Calculated properties

Compound; Case; Method; Remark; Result
the gas-phase dissociative ionization e⁻ + CF3CH=CHF → CF3CHCH + F⁺ + 2 e⁻; parent molecule: (E)-1,3,3,3-tetrafluoropropene; B2GP-PLYP-D3(BJ)//ωB97X-D3(BJ); this method's mean absolute error is over its lab check's limit; thermochemical threshold at 0 K 22.65 eV
neon–zinc neutral-atom pair in isolation; pair energy minus the sum of the isolated-atom energies, lowest state found; scalar-relativistic r2SCAN; not checked against measurements; "V(r = 1.6 Å) 3.374 eV; V(r = 1.8 Å) 1.684 eV; V(r = 2 Å) 0.892 eV; V(r = 2.2 Å) 0.485 eV; V(r = 2.4 Å) 0.263 eV; V(r = 2.6 Å) 0.140 eV"